Calculations on Ca₄SbTe₂Cl in I4/mmm with AK13 yield a mean electronic relative permittivity of 5.259 and a long-wavelength refractive index (mean over directions) of 2.293. With r2SCAN+D3(BJ)-ATM, we obtain for RbIBrCl in R3m a mean electronic relative permittivity of 3.437, a long-wavelength refractive index (mean over directions) of 1.854 and a birefringence (extraordinary less ordinary index) of 0.556. Calculations on PbK₂Se₂O₈ in R3̄m (-2.4% equibiaxial strain in (112̄0), other strain components zero) with PBEsol yield a mean electronic relative permittivity of 3.405 and a long-wavelength refractive index (mean over directions) of 1.845. Calculations on Zn₄Mg₂S₂Te₃Se in C2 with PBEsol (remark: doubtful) yield a mean electronic relative permittivity of 6.955 and a long-wavelength refractive index (mean over directions) of 2.637.